DFT results

1. ZrAuZn2, film, in (110) orientation,, about 9 Å thick: v2-sregTM work function Φ 4.35 eV
2. (10-10)-oriented Fe2Co3Ge surface (P-3m1, #164), 3.4 Å film: PBEsol work function Φ 4.15 eV
3. (10-10)-oriented La3AgAl3Ge2 surface (P-62m, #189), 6.3 Å film: HSE03 work function Φ 2.59 eV
4. (001)-oriented BaIr4In6 surface (I-42m, #121), 9.9 Å film: PBEsol work function Φ 4.06 eV
5. (110)-oriented RuPtNi2Al4 surface (P4mm, #99), 8.5 Å film: PBEsol work function Φ 4.88 eV
6. (001)-oriented Sr2PdIn2 surface (C2/m, #12), 11.0 Å film: r2SCAN+SOC work function Φ 3.09 eV
7. Ti6C2O (P42/mnm), (001) surface, 4.6 Å film: HSEsol work function Φ 3.63 eV
8. (010)-oriented VNiGe surface (P2_1/m, #11), 6.1 Å film: r2SCAN work function Φ 4.70 eV
9. (10-10)-oriented NiCu2Zn3 surface (P-3m1, #164), 10.6 Å film: r2SCAN+rVV10 work function Φ 4.50 eV
10. (101)-oriented VMo4GeSi2 surface (I4/mcm, #140), 6.5 Å film: HSE06 work function Φ 4.29 eV
11. Sc2Cu2Sn (Cmmm), (110) surface, 11.9 Å film: PBEsol work function Φ 3.42 eV
12. (001)-oriented MnCo4Ge6 surface (I-42m, #121), 8.5 Å film: PBEsol work function Φ 4.97 eV
13. (100)-oriented Zr4N5 surface (I4/m, #87), 14.4 Å film: HSE06 work function Φ 2.11 eV
14. (11-20)-oriented Mg2InN surface (R-3m, #166), 8.0 Å film: r2SCAN+D3(BJ)-ATM work function Φ 3.90 eV
15. Fe2Ir5Ni2 (C2/m), (100) surface, 10.5 Å film: r2SCAN (remark: not the ground state) work function Φ 4.91 eV
16. (110)-oriented Sc3BC3 surface (P4/mmm, #123), 11.7 Å film: vdW-DF2 work function Φ 4.10 eV